Calculated properties

## 3C-SiC (No. 216), Si vacancy defect paired with a B atom occupying a Si lattice site, 3C polytype, charge -1, spin 1, about Cs symmetry, nucleus: C with 3 Si at 1.84 to 1.85 Å, 3.4 Å from the atom with the most spin, mean of 2 alike
PBEsol on HSE06 geometries results
remark: the ground state is unsure; may be spin-contaminated
¹³C isotropic hyperfine parameter a_iso: 44.0 MHz
anisotropic ¹³C HFC A_aniso (A∥ = A_iso + 2A_aniso): 23.2 MHz
∫(ρ↑ − ρ↓) dV over the atom's Voronoi cell: 0.542 electrons

## cubic diamond (C), Sn-vacancy complex, charge -1, spin 1/2, about C2h symmetry, nucleus: C with 4 C at 1.52 to 1.55 Å, 2.4 Å from the atom with the most spin, mean of 4 alike
DD-PBE0 on HSE06 geometries results
¹³C isotropic hyperfine parameter a_iso: 8.75 MHz
anisotropic ¹³C HFC A_aniso (A∥ = A_iso + 2A_aniso): 1.77 MHz
∫(ρ↑ − ρ↓) dV over the atom's Voronoi cell: 0.012 electrons